Simulation summary

formula, symmetry, case, functional, valence band maximum below the vacuum level [eV]
Sc₂O₂Te, P6₃/mmc, (101̄0) surface, r²SCAN+rVV10, 4.26
RbAu, P63/mmc, (10-11) surface, r2SCAN, 3.05
LiInI4, P21/c, (011) surface, r²SCAN+rVV10, 6.66
Mg₂CdTe₃, Cc, (010) surface, r²SCAN+rVV10, 6.00
CuFeSi₂N₄, Pc, (010) surface, r²SCAN+rVV10, 4.85
Be₂SiC₂, P4̄m2, (100) surface, r²SCAN+rVV10, 4.00
LaMoN₃, C2/c, (110) surface, PBEsol, 4.88
beta-TeO₂, -, (001) surface, r²SCAN+D4, 6.09
La₆Gd₂O₁₁, P3̄m1, (0001) surface, r2SCAN, 3.91
SnGe, Pmma, (101) surface, r2SCAN, 4.73
Fr₂Te, P6₃/mmc, (101̄0) surface, r²SCAN+rVV10, 2.64
ZnWN2, R3m, (11-20) surface, r2SCAN, 4.19